Calculated properties

C14H12F4Br2N2 (P21/c) was studied in HSE06+D3, where its density equals 1.923 g/cm³, its mean distance to the nearest neighbour equals 1.253 Å, its lattice constant a equals 10.75 Å, its lattice constant b equals 5.498 Å and its mean distance from the Br site to its first shell of neighbours equals 1.866 Å.
Cu9NTe3 (Pm-3m) was studied in PBEsol, where its density equals 8.067 g/cm³, its mean distance to the nearest neighbour equals 2.332 Å, its lattice constant a equals 5.842 Å and its mean distance from the Cu site to its first shell of neighbours equals 2.637 Å.
cubic Li7Pt (Fm-3m, #225) (+1% biaxial strain parallel to (001)) was studied in r2SCAN, where its density equals 3.249 g/cm³, its mean distance to the nearest neighbour equals 2.792 Å, its shortest distance from Li to its first shell of neighbours equals 2.792 Å, its longest distance from Li to its first shell of neighbours equals 2.826 Å and its strain normal to the (001) plane equals -1.434 %.
tetragonal CTe2 (P42/mnm, #136) was studied in r²SCAN+D3(BJ), where its density equals 4.060 g/cm³, its mean distance to the nearest neighbour equals 1.905 Å, its lattice constant a equals 6.879 Å, its lattice constant c equals 4.618 Å and its mean distance from the Te site to its first shell of neighbours equals 1.905 Å.
In2Pb7 (P-31m) was studied in r2SCAN, where its density equals 10.24 g/cm³, its mean distance to the nearest neighbour equals 3.482 Å, its lattice constant a equals 6.049 Å, its lattice constant c equals 8.596 Å and its mean distance from the Pb site to its 12 nearest neighbours equals 3.501 Å.
Within r2SCAN, monoclinic BCCoSc (Pm, #6) (ordered, space group Pm, 100% unlike pairs) is found to have a density of 4.775 g/cm³, a mean distance to the nearest neighbour of 1.823 Å, a lattice constant a of 4.601 Å, a lattice constant b of 3.340 Å, a lattice constant c of 17.21 Å and a β of the conventional cell of 90.91 °.
Within r2SCAN, YS2 (P42/mnm) is found to have a density of 3.085 g/cm³, a mean distance to the nearest neighbour of 2.693 Å, a lattice constant a of 6.367 Å, a lattice constant c of 4.064 Å and a mean distance from the S site to its 3 nearest neighbours of 2.711 Å. Measurements on YS2 (phase not stated) find a density of 4.35 g/cm³ (x-ray).
Hf4Zr4Mo3WIr4 (P-43m) (+1.5% biaxial strain in the (001) plane) was studied in r2SCAN, where its density equals 13.34 g/cm³, its mean distance to the nearest neighbour equals 2.860 Å, its shortest distance from Mo to its first shell of neighbours equals 2.860 Å, its longest distance from Mo to its first shell of neighbours equals 2.862 Å and its strain normal to the (001) plane equals -1.010 %.
cubic Ba2IrO6 (Fm-3m, #225) (+3% biaxial strain parallel to (110)) was studied in r2SCAN, where its density equals 6.627 g/cm³, its mean distance to the nearest neighbour equals 2.080 Å and its strain normal to the (110) plane equals -2.504 %.
Within PBEsol, trigonal AlCo3Fe2 (P-3m1, #164) is found to have a density of 7.880 g/cm³, a mean distance to the nearest neighbour of 2.416 Å, a lattice constant a of 3.970 Å, a lattice constant c of 9.740 Å and a mean distance from the Al site to its 8 nearest neighbours of 2.441 Å.
Within PBEsol, Ni4Au5 (I4/mmm) is found to have a density of 15.95 g/cm³, a mean distance to the nearest neighbour of 2.613 Å, a lattice constant a of 8.447 Å, a lattice constant c of 3.559 Å and a mean distance from the Ni site to its 12 nearest neighbours of 2.702 Å.
Within r2SCAN, tetragonal AlO4W (P-421m, #113) is found to have a density of 7.517 g/cm³ and a mean distance to the nearest neighbour of 1.919 Å. In experiments on AlO4W (C2/m), the density is 7.69 g/cm³ (single crystal).
tetragonal Ga2S6Sr3 (I4/mmm, #139) was studied in r2SCAN, where its density equals 3.747 g/cm³, its mean distance to the nearest neighbour equals 2.517 Å, its lattice constant a equals 4.673 Å, its lattice constant c equals 24.13 Å and its mean distance from the S site to its first shell of neighbours equals 2.390 Å.
Within r2SCAN, rhombohedral AgBrMg2O6 (R3, #146) is found to have a density of 4.888 g/cm³, a lattice constant a of 5.337 Å and a lattice constant c of 13.73 Å.
Within r2SCAN, orthorhombic Cu2HgSe4Sn (Pmm2, #25) is found to have a density of 6.361 g/cm³ and a mean distance to the nearest neighbour of 2.454 Å. Experimentally, Cu2HgSe4Sn (tetragonal, I-42m) has a density of 6.45 g/cm³ (experimental density).
Ba4Sn2As5 (P2/m) was studied in r2SCAN, where its density equals 5.499 g/cm³, its mean distance to the nearest neighbour equals 2.908 Å, its lattice constant a equals 8.490 Å, its lattice constant b equals 4.697 Å, its lattice constant c equals 8.799 Å and its β of the conventional cell equals 91.94 °.